Computed values

Crystal; Symmetry; Method; Result
Cs2W(O2)4; P21/c, #14; r2SCAN shifted to the HSE06 gap; "long-wavelength refractive index 1.72; optical permittivity ε_opt 2.97; 589 nm refractive index 1.75; birefringence in the long-wavelength limit 0.040; birefringence Δn at 589 nm 0.039; reciprocal dispersive power 40"
LiMnSnS4; Imma, #74; r2SCAN shifted to the HSE06 gap; "long-wavelength refractive index 2.87; optical permittivity ε_opt 8.25; 589 nm refractive index 2.50; birefringence in the long-wavelength limit 0.152; birefringence Δn at 589 nm 0.433; E_onset (direct absorption, α = 1/μm) 1.14 eV"